Simulation summary

| Crystal | Space group | Case | experimental value | Theory | Remark | Result |
|---|---|---|---|---|---|---|
| cubic Ca3AsN | - | (310) facet | - | DFT-r2SCAN | - | surface energy 1.1 J/m2 |
| Zn4Ti5SnO16 | Cm | - | - | r2SCANh | - | formation energy -2.6 eV/atom |
| ordered ZnGe0.5Si0.5P2 | I-4 | (211) facet | - | r2SCAN+rVV10 | - | surface energy 1.2 J/m2 |
| In2S3 | R-3c | - | In2S3 (I41/amd): density = 4.63 g/cm³, cohesive energy = 3.45 eV per atom (heats of formation) | DFT-r2SCAN | - | density 4.85 g/cm³; energy above competing phases 21 meV/atom; cohesive energy 3.48 eV/atom |
| Pd5Ag2Bi | I4/mmm | - | - | DFT-r2SCAN | - | shear modulus 38 GPa; Young's modulus 104 GPa |
| CuCd6 | Cmcm | - | - | DFT-r2SCAN | - | net magnetic moment 0.0 μB/atom |
| LiGeSbTe3 | P1 | - | - | DFT-HSE06 | - | calculated band gap 0.4 eV |
| CuTaO3 | R-3 | - | - | r2SCAN+U | - | net magnetic moment 0.0 μB/atom |
| ordered CdSnSb1.5As0.5 | C2 | interstitial Fe | - | the study of a defect (r2SCAN+rVV10, against HSE06's band edges) | - | defect's formation energy in mid-gap, under the growth that favours it 1.89 eV; interstitial's formation energy in mid-gap, from its element 1.89 eV |
| ordered CdSnAs1.5P0.5 | C2 | - | - | derived from HSE06, and from the study of doping limits (r2SCAN+rVV10, against HSE06's band edges) | - | span between the two doping limits 1.18 eV |
| BaCuIn3 | I4mm | (112) facet | - | r2SCAN+rVV10 | - | surface energy 0.8 J/m2 |
| CaMnC | P42/nnm | - | - | r2SCAN+rVV10 | - | largest atomic moment 2.94 μB; magnetisation 0.00 T; size of the spin polarisation at Fermi level 0.00 %; lead of parallel spins over the best other order -132 meV per magnetic atom |
| Na4PbO4 | P-1 | - | - | DFT-r2SCAN | - | volume 15 Å³/atom |
| perovskite ScRhO3 | - | - | - | DFT-r2SCAN | - | volume 10 Å³/atom |
| Co2ZrAl | Fm-3m | (221) facet | - | DFT-r2SCAN | - | surface energy 2.5 J/m2 |
| NbMnP | Pnma | (210) surface | - | DFT-r2SCAN | on (210), N next to Mn and Nb, H to Mn | barrier to splitting adsorbed NH3 in r2SCAN 1.22 eV; barrier to splitting gaseous NH3 in r2SCAN 0.04 eV; transition-state energy for splitting NH3 in r2SCAN 0.042 eV |
| SrZnGe2 | Cmcm | (131) facet | - | DFT-r2SCAN | - | work function 3.6 eV |
| VIr2 | P-3m1 | (0001) facet | - | DFT-r2SCAN | - | surface energy 1.9 J/m2 |
| Sc7As2Te2 | Imm2 | - | - | r2SCAN+rVV10 | - | elongation of the equilibrium shape 1.13; flatness of the equilibrium shape 1.1; share of the equilibrium shape on its main form of face 19 %; mean surface energy of the equilibrium shape 1.15 J/m²; formation energy of a 5 nm particle -0.890 eV per atom; sphericity of the equilibrium shape 0.95 |
| YAlC | Cmcm | - | - | DFT-r2SCAN | - | shear modulus 74 GPa; Young's modulus 181 GPa |
| TmBiTe3 | P21/m | neutral Te-site vacancy, μ_Te at the Te-rich limit | - | r2SCAN+D4 | - | formation energy 2.2 eV |
| TiVO4 | C2221 | (110) surface | - | DFT-r2SCAN | - | surface energy 0.9 J/m2 |
| CuAlSeS | Cc | - | - | DFT-r2SCAN | - | formation energy -0.9 eV/atom |
| Ga2Sn2O7 | C2/c | - | - | DFT-HSE06 | - | calculated least direct gap 3.34 eV; calculated band gap with spin-orbit coupling 3.34 eV; density 5.43 g/cm³; energy above competing phases 130 meV/atom |
| Zr3CN2 | P-3m1 | - | - | DFT-r2SCAN | - | shear modulus 171 GPa; Young's modulus 418 GPa |
| zinc-blende Ge0.5Si0.5 | - | (210) facet | - | r2SCAN+rVV10 | - | semilocal electron affinity 4.02 eV; semilocal ionisation energy 4.72 eV |
| TlTeS | P1 | - | - | r2SCAN+rVV10 | - | bulk modulus 19 GPa |
| Ti3NbIr2 | P4mm | - | - | DFT-r2SCAN | - | bulk modulus 204 GPa |
| Sr4In6O13 | Iba2 | - | - | derived from a search for surface states (r2SCAN) | may differ on a face or cut of like energy | share of the crystal's semilocal gap that the face keeps 92 % |
| AlNbO4 | P-421m | - | - | DFT-r2SCAN | - | bulk modulus 230 GPa |
| Ba2Sc2O5 | Ima2 | - | - | DFT-r2SCAN | - | density 5.03 g/cm³; energy above competing phases 33 meV/atom; cohesive energy 6.32 eV/atom |
| In7SbSe20 | P1 | - | - | r2SCAN+rVV10 | - | formation energy -0.4 eV/atom |